First-principles data

cyclo[CH2CH2CH2CH2CH2CH2CHCH]* → cyclo[CH2CH2CH2CHCH2CH2CHCH]* + H* on Cu(111) | harmonic transition-state theory on optB88-vdW//rev-vdW-DF2 (remark: the same calculation in rev-vdW-DF2 missed its lab check on barriers) | log10 of the rate constant of the forward reaction in s⁻¹ at 200 °C -2.3 | log10 of the rate constant of the forward reaction in s⁻¹ at 300 °C 0.4 | log10 of the rate constant of the forward reaction in s⁻¹ at 400 °C 2.2 | log10 of the backward rate constant in site⁻¹ s⁻¹ at 300 °C and unit coverages 9.1 | log10 of the reactive sticking coefficient at 300 °C -9.3
amorphous InGaZnO4 (cooled at 3 K/ps), Ga atom (neighbours O at 1.85, 1.91, 2.00, 2.01 and 2.06 Å; nearest metal In at 3.03 Å; 2.21 Å from the defect) at interstitial H (charge 0; as H on metal; nearest metals Zn at 1.8 Å, Ga at 2.2 Å, Zn at 2.4 Å, Zn at 2.6 Å and Ga at 2.7 Å) | r2SCAN (remark: a learned potential made the glass; this form is never the stable one in HSE06) | local s spin magnetization inside the PAW sphere -0.005 electrons | p-projected spin density integrated over the atomic PAW sphere -0.006 electrons | nd↑ − nd↓ in the atom's PAW sphere 0.002 electrons
aqueous conversion of [Zr(C2H5O2)(OH)3(H2O)] (distorted octahedral, singlet, ligand bound by 1 alcohol O and 1 alcohol OH, protonated at coordinated alcohol O) to [Zr(C2H6O2)(OH)4(H2O)] (octahedral, singlet, ligand bound by 1 alcohol OH, protonated at alcohol O and coordinated alcohol O), balanced by liquid water; ligand, in any protonation state: ethylene glycol | LC-ωPBE-D3(BJ)/SMD//B3LYP-D4 with no outer waters (remark: not checked against measurements) | standard Gibbs energy change (ΔG°, 25 °C) 18.1 kJ mol⁻¹
amorphous SiO2 with 4.1 OH per nm², 2,2,6,6-tetramethyl-3,5-heptanedione (enol) adsorbed, 1.45 nm² cell | r²SCAN+rVV10 (remark: one patch of a glass that a learned potential made; the slab has a lower form) | shortest O–H distance between the molecule and the surface (O in the molecule, H in the surface) 1.71 Å | Bader charge of the adsorbate 0.04 e
rhombohedral InGaZnO4 (R3m) with Si substituting for 11.1% of the Ga (1.4×10²¹ dopants per cm³), crystal with Ga and Zn in separate layers, periodic array of neutral dopants, at the undoped r2SCAN lattice, no spin-orbit coupling | LAK on r²SCAN geometries (remark: the same calculation in HSE06 missed its lab check) | EF − E_VBM 3.294 eV | optical band gap widening 1.327 eV | optical m* for n-type carriers 0.470 m_e | intraband plasma frequency 2.00 eV
bare TiN(100), reaction [C5H7O2]* + Ru(PhEt)(Et-chd) → [C5H7O2]Ru(PhEt)* + Et-chd (Ru(PhEt)(Et-chd) = (1-ethyl-1,4-cyclohexadiene)(ethylbenzene)ruthenium) at a full inhibitor layer of acetylacetone (enol) (bound by Hacac → C5H7O2* + ½ H2; 3.4 per nm²), less one molecule per cell,, 1.78 nm² cell, gas at 10 Pa | transition-state theory on rev-vdW-DF2//r²SCAN+rVV10 (remark: not checked against measurements; a higher saddle may lie on the way; from a constrained structure, not a true saddle; its electronic state is in doubt; with estimated vibrations) | Ea(from adsorbed state, 250 °C) in the Arrhenius rate law 2.42 eV | log10 of the first-order rate constant for reaction of the adsorbed species, in s⁻¹, at 250 °C -9.4
isolated neutral Ar–Cd atom pair, lowest electronic state found, positive if the Cd end is positive | scalar-relativistic r²SCAN | dipole moment at a separation of 3.5 Å -0.36 D
Sn in place of Al at the 180° domain wall on (11-20) in wurtzite AlN, the armchair inversion boundary, charge +1, one defect per 107 Å² of wall, wall moving held flat | r²SCAN on r²SCAN+rVV10 geometries (remark: not checked against measurements; uncorrected for its images' field, which can attract the wall) | migration barrier for the domain-wall step through the defect, easier direction 1.931 eV | activation energy for the domain wall to step through the defect (harder direction) 1.931 eV | overall energy barrier for the domain wall to pass the defect, easier direction 2.174 eV | largest overall uphill energy for the domain wall to get past the defect, harder of the two directions 2.174 eV
tungsten silicide (space group #139), Sn diffusing by the vacancy mechanism, on Si's site, paired with a vacancy of Si | optB86b-vdW on r²SCAN geometries (remark: not checked against measurements; activation energies built on it missed their lab check) | migration barrier within the (001) plane 0.82 eV | upper bound on the migration barrier for three-dimensional diffusion 1.53 eV | highest transition-state energy among the impurity hops, referenced to the ground-state impurity–vacancy complex 0.54 eV
the reaction Si2H6* → SiH3SiH2* + H* on Mo(110) precovered with 4.5 N(CH3)2 per nm², 1.12 nm² cell | RPBE//rev-vdW-DF2 (remark: not checked against measurements; it may split as it lands; the layer rearranges into a higher form than its reference, and a lower one may exist; an adsorbed state may be short-lived) | ΔE_rxn (species adsorbed separately) -1.01 eV
N_O in the W(110)/a-SiO2/W(110) stack with 1.8 excess O per nm², 1.3 Å from the electrode's outer plane at interface 1, at a site bonded to 1 Si + 2 W, 8.8×10¹³ per cm² | HSE06 (remark: one site in one model) | ΔN_Bader of the electrode due to the defect (positive for electrons gained) -0.39 | Bader charge of the N atom -1.84 e
hafnon (hafnium(IV) silicate), V_Hf defect, charge +2, spin 1, about C2 symmetry, nucleus: Si with 4 O at 1.57 to 1.72 Å, 3.37 Å from the atom with the most spin, mean of 2 alike | HSE06 (remark: the state is in doubt) | Voronoi atomic spin population ρ 0.000 electrons
a free-standing (-101) film of 8 cation layers cut from monoclinic (P21/c) HfO2, with 1 H2O taken up on each face per 35 Å² cell | LDA on r²SCAN+rVV10 geometries (remark: not checked against measurements; sensitive to the arrangement of H) | magnitude of the vacuum potential step across the slab 0.01 eV
hydroxylated m-ZrO2(-111), bridging OH coverage 4.5 nm⁻², reaction [C4H10O3P]H* + Ru(EtCp)2 → [C4H10O3P]Ru(EtCp)* + EtCpH (Ru(EtCp)2 = bis(ethylcyclopentadienyl)ruthenium) at a full inhibitor layer of butylphosphonic acid (bound by BuPO3H2 + OH* → PC4H10O3* + H2O; 4.5 per nm²), less one molecule per cell,, 1.33 nm² cell, gas at 10 Pa | transition-state theory on HSE06-D3(BJ)//r²SCAN+rVV10 (remark: not checked against measurements; from a constrained structure, not a true saddle; the reference layer relaxed to a lower form; with estimated vibrations) | log10(net TOF / s⁻¹) at 150 °C, without competing reactions -28.6 | log10(net TOF / s⁻¹) at 250 °C, without competing reactions -23.5 | log10(net TOF / s⁻¹) at 350 °C, without competing reactions -20.0
an extra Au atom in hydrogenated amorphous silicon, with 10% H, charge +1, mean over cells' lowest sites | r2SCAN (remark: a learned potential made the glass) | total spin moment M_tot 0 μ_B
β-Si3N4(0001) with 6.0 NH2 and 6.0 NH per nm², O atom (in C5MoO5; bonded to C; 5.4 Å above the adsorbate-free surface's top heavy atom) of the adsorbed product of the step Mo(CO)6 → Mo(CO)5* + CO, coverage 0.67 per nm² | r²SCAN on r²SCAN+rVV10 geometries (remark: the product may have lower forms) | Bader effective charge of oxygen in the ground state -1.16 e | QTAIM charge of O in the presence of the core hole, including the hole's charge -0.68 e | Bader electron gain ΔN of the adsorbate in response to core ionization (overestimates the transferred charge) 0.12
Pd3Bi (space group Pmma), r2SCAN structure, axes c < b < a | LAK + Boltzmann transport with a constant mean free path (remark: not checked against measurements) | transverse orbital magnetoresistance Δρ/ρ at Bλ = 100 T nm (averaged over three axes) 3.0 % | transverse orbital magnetoresistance Δρ/ρ at Bλ = 1000 T nm (averaged over three axes) 59 % | longitudinal orbital magnetoresistance Δρ/ρ at Bℓ = 100 T nm, averaged over three axes 1.7 % | longitudinal orbital magnetoresistance Δρ/ρ at Bℓ = 1000 T nm, averaged over three axes 23 %
the fourth intermediate in the aqueous cleavage of the Si-N bond of Si(NH2)3-NHSi(OH)3 (a cluster model of silicon nitride) by F⁻, 3 further explicit waters, etchant at 1 mol/L, associative path; at this point: adduct | ωB97M-V/SMD//B3LYP-D4 | bond order (Wiberg) of the Si–N linkage to the departing fragment 0.37 | intrinsic atomic orbital partial charge on the central silicon atom 1.77 e | IAO charge q(N) of the leaving atom -0.97 e | bond order (Wiberg) of the new Si–F linkage 0.49
hydroxylated wurtzite ZnO(0001), with 5.6 bridging OH per nm², reaction O-H* + SnI4 → O-SnI3* + HI (first ligand exchange), 1.08 nm² cell | transition-state theory on r²SCAN+rVV10 (remark: this method missed its lab check on barriers; the polar slab has an unscreened field) | common logarithm of the rate constant in s⁻¹ for going from an intermediate over the barrier at 100 °C -19.0 | common logarithm of the rate constant in s⁻¹ for going from an intermediate over the barrier at 200 °C -12.3 | common logarithm of the rate constant in s⁻¹ for going from an intermediate over the barrier at 300 °C -8.0 | common logarithm of the rate constant in s⁻¹ for going from an intermediate over the barrier at 400 °C -4.9
gallium mononitride, Na_Ga defect, net spin 2 μB at charge 0 and 1 μB at charge -1 | DD-r²SCAN (remark: such barriers missed their lab check, and real ones can be far lower) | nonradiative electron capture barrier in the Marcus approximation, charge state 0 before capture 1.66 eV | hole capture barrier from Marcus theory (initial charge state -1) 0.13 eV
bare cobalt(0001), reaction [C5H14NSi]* + Hf(NMe2)4 → NMe2* + [C5H14NSi]Hf(NMe2)3* (Hf(NMe2)4 = tetrakis(dimethylamido)hafnium) at a full inhibitor layer of (dimethylamino)trimethylsilane (bound by SiMe3(NMe2) → SiC5H14N* + ½ H2; 2.0 per nm²), 1.47 nm² cell | optB88-vdW//r²SCAN+rVV10 (remark: not checked against measurements; a structure isn't fully relaxed; from a constrained structure, not a true saddle) | energy of the transition state with respect to the separated reactants 1.17 eV | energy barrier with respect to the adsorbed state 2.28 eV
anatase TiO2 with 1 Sc for Ti and 1 V for Ti in 8 formula units, lowest arrangement found, stress-free, space group P-42m, the ideal anatase cell's axes a ≤ b | PBEsol on r²SCAN+rVV10 geometries (remark: not checked against measurements) | average BEC of V along a 6.59 e | mean Born effective charge Z*bb of V 6.59 e | average Born effective charge of V along the c axis 6.17 e | average BEC of O along a -3.22 e | mean Born effective charge Z*bb of O -3.22 e | average Born effective charge of O along the c axis -2.83 e
initially clean Si(111)-(2×2) adatom–rest-atom surface after adsorption of 11.7 H atoms per nm², reaction 1/2 H2(g) → H(surface), 1.53 nm² cell | RPBE//r²SCAN+rVV10 (remark: r2SCAN+rVV10 missed its lab check on metals; a rebuilt layer, which a real surface needn't reach) | mean energy change of the reaction on going from zero to this coverage -0.57 eV | mean differential reaction energy over the coverage step from 10.4 per nm² to this coverage -0.07 eV
[Sb(OH)4]− in water, seesaw, singlet | B3LYP-D4/C-PCM with no outer waters | highest harmonic frequency 3786 cm-1
the aqueous cleavage of the Si-N bond of Si(OH)3-NHSi(CH3)3 (a cluster model of SiCN) by H3PO4, 3 further explicit waters, etchant at 1 mol/L, associative path | PBE0-D3(BJ)/SMD//B3LYP-D4 (remark: this method missed its lab check; the change with temperature is unreliable; ωB97M-V's Si-N barriers are far below those from measured etch rates) | common logarithm of the transition-state theory (TST) rate per bond per second in 1 molar etchant at 80 °C 8.7 | common logarithm of the transition-state theory (TST) rate per bond per second in 1 molar etchant at 160 °C 7.4
gas-phase reaction ZnCl(OiPr) → Zn(OiPr) + Cl | a collision-limit estimate on PBE0-D3(BJ) (remark: not checked against measurements) | log10(k∞,max/s⁻¹) at 200 °C -30.8 | log10(k∞,max/s⁻¹) at 300 °C -22.5 | log10(k∞,max/s⁻¹) at 400 °C -16.6
a-WO3 with 4.1 OH/nm² (W native oxide model), reaction O-H* + Hf(MeCp)2Me2 → O-Hf(MeCp)2Me* + CH4 (Hf(MeCp)2Me2 = dimethylbis(methylcyclopentadienyl)hafnium), 1.46 nm² cell | ωB97M-V//r²SCAN+rVV10 (remark: not checked against measurements; one patch of a glass that a learned potential made) | final-state energy with products adsorbed, relative to reactants at infinite separation -3.01 eV | reaction energy from the separated reactants to the separated products -2.83 eV | desorption energy E_des of the gas-phase product 0.18 eV
Ge(100) (2×1) reconstructed surface with every dimer atom capped by one H, PH3 adsorbed, 1.28 nm² cell, gas at 10 Pa | transition-state theory on HSE06-D3(BJ)//r²SCAN+rVV10 (remark: not checked against measurements) | log10(equilibrium coverage) of the molecularly adsorbed species at 250 °C, as a fraction of sites and with reactions neglected -7.5
amorphous In-Ga-Zn oxide (In:Ga:Zn = 10:1:1), O atom (neighbours Zn at 2.02 Å (which has 5 O), In at 2.12 Å (5 O), In at 2.19 Å (6 O), In at 2.23 Å (6 O); 2.54 Å from the defect) at an O vacancy (charge 0; the missing O was bonded to 4 In; nearest metals In at 1.7 Å, In at 2.3 Å, In at 2.6 Å, In at 2.7 Å and Ga at 3.4 Å) | HSE06 on r²SCAN geometries (remark: such values missed their lab check; a learned potential made the glass; it may ionize in a larger cell) | ¹⁷O QCC (C_Q) -1.53 MHz | electric field gradient asymmetry parameter 0.59
zircon (ZrSiO4), Ir_Zr defect | DD-RSH-CAM (remark: spin-orbit coupling matters here, and is left out; less sure for a partly filled d or f shell) | charge-state transition level (-/2-) referenced to the VBM 5.76 eV | charge-state transition level (-/2-) under the CBM 2.22 eV | charge-state transition level (2-/3-) referenced to the VBM 6.74 eV | charge-state transition level (2-/3-) under the CBM 1.23 eV
non-crystalline In–Ga–Zn oxide with [In]:[Ga]:[Zn] = 3:1:1, In atom (with a share of the trapped electrons; neighbours O at 2.18, 2.19, 2.25, 2.26 and 2.63 Å; nearest metal In at 2.81 Å; 2.8 Å from the defect) at interstitial H (charge -1; as a hydroxyl; nearest metals In at 2.5 Å, Zn at 2.7 Å, In at 2.7 Å, In at 2.8 Å and In at 3.1 Å) | HSE06 ΔSCF on r²SCAN geometries (remark: not checked against measurements; a learned potential made the glass; it may ionize in a larger cell; metals trap two of the electrons, and in HSE06 such forms are almost never as stable as charge +1; includes a lasting rearrangement of the glass; without the cell's charged background, about 0.2 eV higher per unit of positive charge) | ΔBE(In 3d) relative to the In mean in the defect-free film -0.45 eV
gaseous SnH3(SiH3), name: trihydrido(silyl)tin | r²SCAN-D4//ωB97X-D3(BJ) (remark: not checked against measurements) | vertical ionization potential 9.96 eV | adiabatic ionization energy (AIE) 8.98 eV